Simulation summary

According to DFT (LDA), In6ZrAl [P4/mmm, #123] has a density of electronic states g(E) within roughly 0.2 eV on either side of the Fermi level of 0.365 states/eV per atom.
At the SCAN+rVV10 level, LuNi2B2C [I4/mmm] (+1.5% uniaxial strain along [001], other dimensions held) shows a density of electronic states g(E) within roughly 0.2 eV on either side of the Fermi level of 0.489 states/eV per atom, a strain energy Es of 2.848 meV per atom and an axial stress under uniaxial loading (tensile positive) of 5.736 GPa.
At the DFT (LDA) level, AlNiSb [F-43m, #216] shows a density of electronic states g(E) within roughly 0.2 eV on either side of the Fermi level of 0.274 states/eV per atom, an average vF of 6.966 10⁵ m/s, a Hill-averaged shear modulus GH of 45.60 GPa, a Young's modulus E in the Hill approximation of 121.5 GPa, an elastic stiffness constant C11 of 180.3 GPa and an elastic stiffness constant C12 of 91.22 GPa.
According to rMS-RPBEl, Ir2VTa [I-4m2, #119] has a density of electronic states g(E) within roughly 0.2 eV on either side of the Fermi level of 0.757 states/eV per atom and an average vF of 3.567 10⁵ m/s.
According to DFT-r2SCAN, InCo2Ti [Fm-3m, #225] (at the lattice parameters of HfCo2In) (remark: doubtful) has a density of electronic states g(E) within roughly 0.2 eV on either side of the Fermi level of 0.881 states/eV per atom, an average vF of 2.495 10⁵ m/s, a spin polarization P close to the Fermi level of -34.39 % and a largest local magnetic moment (spin contribution) of 1.262 μ_B.
At the DFT-HSE06 level, Y4N3 [I4/mmm, #139] shows a density of electronic states g(E) within roughly 0.2 eV on either side of the Fermi level of 0.246 states/eV per atom.
At the DFT (LDA) level, scandium monoselenide [P63/mmc, #194] shows a density of electronic states g(E) within roughly 0.2 eV on either side of the Fermi level of 0.650 states/eV per atom and an average vF of 3.795 10⁵ m/s.
According to MS1, ZrNbCN [R3m, #160] (at the lattice parameters of VZrCN) has a density of electronic states g(E) within roughly 0.2 eV on either side of the Fermi level of 0.291 states/eV per atom and an average vF of 7.564 10⁵ m/s.
According to HSE06+D3(BJ), potassium silicide [P3m1, #156] has a density of electronic states g(E) within roughly 0.2 eV on either side of the Fermi level of 0.256 states/eV per atom and an average vF of 3.968 10⁵ m/s.
According to DFT (LDA), Co2LaB2 [I4/mmm, #139] ((001) biaxial strain, ε∥ = -3%, ε⊥ = 0) has a density of electronic states g(E) within roughly 0.2 eV on either side of the Fermi level of 0.440 states/eV per atom, a strain energy Es of 32.32 meV per atom and a direction-averaged in-plane stress σip (positive for tension) of -14.29 GPa.
According to r²SCAN+D3(BJ), AlLa2Si2 [Immm, #71] (at the lattice parameters of La2InSi2) has a density of electronic states g(E) within roughly 0.2 eV on either side of the Fermi level of 0.673 states/eV per atom.
At the TM level, Co3ScB2 [P6/mmm, #191] (uniaxial strain ε = +1% along [11-20]) shows a density of electronic states g(E) within roughly 0.2 eV on either side of the Fermi level of 0.532 states/eV per atom, a strain energy Es of 0.960 meV per atom and an axial stress under uniaxial loading (tensile positive) of 2.974 GPa.
At the optB86b-vdW level, W2ZrTa3C3 [P3m1, #156] shows a density of electronic states g(E) within roughly 0.2 eV on either side of the Fermi level of 0.484 states/eV per atom.
At the DFT-r2SCAN level, InAg2PdCo [P3m1, #156] ((0001) biaxial strain, ε∥ = +2.4%, ε⊥ = 0) shows a density of electronic states g(E) within roughly 0.2 eV on either side of the Fermi level of 0.500 states/eV per atom, a spin polarization P close to the Fermi level of -25.60 %, a largest local magnetic moment (spin contribution) of 2.116 μ_B, a strain energy Es of 13.90 meV per atom and a direction-averaged in-plane stress σip (positive for tension) of 4.764 GPa.
At the PBEsol+D3 level, Zn2AgAu2Sr [P-3m1, #164] shows a density of electronic states g(E) within roughly 0.2 eV on either side of the Fermi level of 0.325 states/eV per atom.
At the r²SCAN+rVV10 level, MnIrCaSi2 [I-4m2, #119] shows a density of electronic states g(E) within roughly 0.2 eV on either side of the Fermi level of 0.275 states/eV per atom, a spin polarization P close to the Fermi level of 10.37 % and a largest local magnetic moment (spin contribution) of 3.012 μ_B.
According to DFT (LDA), palladium monosilicide [P213, #198] has a density of electronic states g(E) within roughly 0.2 eV on either side of the Fermi level of 0.348 states/eV per atom.
According to DFT-r2SCAN, Sn2AsTe [R-3m, #166] has a density of electronic states g(E) within roughly 0.2 eV on either side of the Fermi level of 0.533 states/eV per atom, a polarization-averaged intraband plasma energy of 6.386 eV, an in-plane Drude plasma frequency of 6.636 eV, a Drude plasma energy ħω_p along the c axis of 5.853 eV, a ρ0λ averaged over transport directions of 10.85 10⁻¹⁶ Ω m² and an ab-plane ρ × λ of 10.14 10⁻¹⁶ Ω m².
At the DFT (LDA) level, Al3Ag [P4/nmm, #129] (remark: doubtful: the k-mesh, or the interpolation on it, may be too coarse) shows a density of electronic states g(E) within roughly 0.2 eV on either side of the Fermi level of 0.309 states/eV per atom.
At the DFT-HSE06 level, AuMoZr2 [P4/mmm, #123] (sheared by +2.25% between the [100] and [001] axes) shows a density of electronic states g(E) within roughly 0.2 eV on either side of the Fermi level of 0.603 states/eV per atom, an average vF of 4.694 10⁵ m/s, a strain energy Es of 0.535 meV per atom and a σ_shear of 0.528 GPa.
According to DFT-HSE06, TiMoRu3Ir3 [P4mm] has a density of electronic states g(E) within roughly 0.2 eV on either side of the Fermi level of 0.638 states/eV per atom.
According to AM05, cobalt diantimonide [I4/mcm, #140] has a density of electronic states g(E) within roughly 0.2 eV on either side of the Fermi level of 0.847 states/eV per atom.
At the vdW-DF3-opt1 level, AgAu [P4/nmm, #129] shows a density of electronic states g(E) within roughly 0.2 eV on either side of the Fermi level of 0.294 states/eV per atom and an average vF of 11.43 10⁵ m/s.
According to DFT-r2SCAN, Ni2GaAl [Fm-3m] has a density of electronic states g(E) within roughly 0.2 eV on either side of the Fermi level of 0.406 states/eV per atom, an average vF of 7.433 10⁵ m/s, a Hill-averaged shear modulus GH of 65.06 GPa, a Young's modulus E in the Hill approximation of 173.9 GPa, an elastic stiffness constant C11 of 210.9 GPa and an elastic stiffness constant C12 of 160.7 GPa.